According to GGA-PBEsol, Y3SnC (space group Pm-3m) has a rise of the phonon-limited resistivity with temperature at 300 K of 0.38 % per K and a product of density and phonon-limited resistivity at 300 K of 161.3 μΩ cm g/cm³. At the GGA-PBEsol level, cubic Zr3CdN (space group Pm-3m, #221) shows a rise of the phonon-limited resistivity with temperature at 300 K of 0.37 % per K.